Compound; Symmetry; Theory; E_f [eV/atom]; measured
Ca1 Li1 O9 P3; P-1; r2SCAN+rVV10; -2.67; -
Fe1 Ga1 Mn1; P3m1; r²SCAN; -0.15; -
N2 Sc3 Zn1; P6_3/mmc; r²SCAN; -1.49; -
HfSe; P-6m2; r2SCAN+rVV10; -1.38; -
zircon-type LuVO4; I4_1/amd; r²SCAN; -3.25; -
delafossite PdRhO2; -; r²SCAN; -0.74; -
two-layer pseudowollastonite (CaSiO3); -; r²SCAN; -3.26; formation enthalpy -1629.5 kJ/mol (pseudowollastonite, 298 K)
Na2CoO3; Cmc21; r²SCAN; -1.47; -